[r2SCAN] WCr4Ir (space group F-43m, No. 216): CIELAB lightness L* = 86, a* (CIELAB colour) = -1, b* = 6, chroma C* = 6
[r2SCAN] LaPd5Si2 (space group Immm): ρλ product along the least favorable axis = 25.9 ×10⁻¹⁶ Ω m²
[r2SCAN+rVV10] Ba3Ge2Sb2 (space group Immm, No. 71): mean imaginary dielectric constant ε₂ due to interband transitions at wavelengths of 800 to 2500 nm = 15
[r2SCAN] GaF2 (space group C2/c, No. 15): bulk elastic modulus = 40 GPa